crystal, symmetry, functional, average volume per atom [Å³ per atom]
Ag2ClF2, No. 70, SevenNet-l3i5 (machine-learned potential), 18